Simulation summary

Q: What does DFT (LDA) give for Al2 Cd3 Ga1 Sb3 Te3 [Cm] (remark: doubtful: it includes the strain energy of another functional's geometry)?
A: The mixing enthalpy with respect to R3m CdAlSbTe and R3m CdGaSbTe is 1.227 meV per atom.